Calculated properties

KLiMgSiTe4 in I-4 was studied in the study of doping limits (r²SCAN, against HSE06's band edges), where its n-type doping limit (E<sub>CBM</sub> − E<sub>F</sub>) equals 0.97 eV.
Co2Ni5Al in P4/mmm was studied in r2SCAN, where its incompressibility equals 207 GPa.
The (001) face of ordered Cd<sub>0.5</sub>Zn<sub>0.5</sub>Te in P-4m2 was studied in r2SCAN, where its specific surface energy equals 0.4 J/m^2.
Within r2SCAN, Y2GeSi in P21/m is found to have a theoretical band gap E<sub>g</sub> of 0.0 eV.
Ba<sub>2</sub>Sn<sub>2</sub>AsP<sub>3</sub> in Fmm2 was studied in r²SCANh, where its magnetic moment per atom equals 0.0 Bohr magnetons per atom.
Li<sub>5</sub>Cu<sub>3</sub>Te<sub>4</sub> in P-43m was studied in r²SCAN+rVV10, where its ΔE<sub>f</sub> equals -0.7 eV/atom.
KB<sub>4</sub>C<sub>2</sub>N<sub>3</sub> in Amm2 was studied in r2SCAN, where its mass density equals 1.81 g/cm³, its energy above the convex hull of competing phases equals 9 meV atom⁻¹ and its cohesive energy E<sub>c</sub> equals 6.44 eV/atom.
The (010) face of Mn<sub>5</sub>RuN<sub>2</sub> in Cmmm was studied in r2SCAN, where its specific surface energy equals 0.9 J/m^2.
anti-Ruddlesden-Popper Ba<sub>4</sub>Sb<sub>2</sub>O in I4/mmm was studied in an optimally tuned hybrid (PBE-based, with a spin-orbit correction), where its theoretical band gap indirectness (E<sub>dir</sub> − E<sub>g</sub>) from the optimally tuned hybrid equals 0.00 eV.
AlIrCl<sub>6</sub> in Fdd2 was studied in r²SCAN+rVV10, where its atomic volume equals 22 Å³ per atom.
Within r2SCAN, Ag<sub>4</sub>TiSiS<sub>6</sub> in P3 is found to have a ΔE<sub>f</sub> of -0.6 eV/atom.
Mg3Co2O6 in C2/m was studied in r²SCAN+U, where its mass density equals 4.73 g/cm³.
Within r²SCAN+rVV10, InTe in Cmcm is found to have a magnetic moment per atom of 0.0 Bohr magnetons per atom.
The (001) surface of MgIn4As4Te in C2/m was studied in r²SCAN+rVV10, where its vacuum work function equals 6.5 eV.
Within the study of doping limits (r²SCAN+rVV10, against HSE06's band edges), In<sub>2</sub>SnSe in I-42d is found to have an E<sub>F</sub> − E<sub>V</sub> at the p-type doping limit of 0.12 eV.
Within r²SCAN+rVV10, Sn<sub>2</sub>Nb<sub>2</sub>O<sub>7</sub> in P-1 is found to have a ΔE<sub>f</sub> of -2.3 eV/atom.